DFT results

1. Ir₄CoAl₅ in P4/mmm, #123, ε_biax = +2.4% in the (001) plane: r2SCAN meta-GGA calculated E_g 0.00 eV
2. trirutile NiTa₂O₆: DFT (PBEsol) calculated E_g 0.78 eV
3. AlGaS₂Se in Cmc2₁, #36, ε_biax = +1.6% in the (010) plane: vdW-DF-cx calculated E_g 2.22 eV
4. V₄Co₅Bi₅ in I4̄, #82, using the V₄Co₅Sb₅ cell parameters: HSE06 hybrid DFT calculated E_g 1.22 eV
5. La₂AsN in P4/mmm, #123: HSEsol (remark: doubtful: the gap is so narrow that the bands may be crossed or inverted) calculated E_g 0.05 eV
6. ZrNb₃Se₈ in R3̄m, #166, ε_biax = -2.4% in the (0001) plane: vdW-DF-C09 calculated E_g 0.00 eV
7. Zr₃Ti₂Si₃ in Cmcm, #63, ε_biax = +0.5% in the (100) plane: DFT (PBEsol) calculated E_g 0.00 eV
8. Y₃Ta₂N₅O₂ in I4/mmm, #139, using the La₃Ta₂N₅O₂ cell parameters: SCAN calculated E_g 0.61 eV
9. Zr₂TiV₆Mn₃ in Immm, #71, under uniaxial strain of +1% in the [001] direction, other dimensions fixed: HSEsol calculated E_g 0.00 eV
10. Cr₂GaN in R3m, #160, FM: SOGGA calculated E_g 0.00 eV
11. rock-salt HgSe in Fm-3m: HSE06 hybrid DFT calculated E_g 0.00 eV [expt.: HgSe (F-43m): band gap = 0.0 eV (zero-gap material)]
12. InGa₃Al₃As₇ in R3m, #160, using the InGa₃Al₃P₇ cell parameters: HSE03+SOC calculated E_g 1.12 eV
13. In2AlAs3 in P-3m1: HSE06 hybrid DFT calculated E_g 0.00 eV
14. PbGe4SiN8 in I-4, +0.8% uniaxial strain along [001]: r2SCAN meta-GGA calculated E_g 1.46 eV
15. Co₅Mo₃ in P4/mmm, #123: r²SCAN+rVV10 calculated E_g 0.00 eV
16. chalcopyrite ZnSnAs2 in I-42d, +0.75% biaxial strain in the (001) plane: HSEsol calculated E_g 0.51 eV [expt.: unstrained ZnSnAs2 (chalcopyrite, I-42d): band gap = 0.73 eV (300 K)]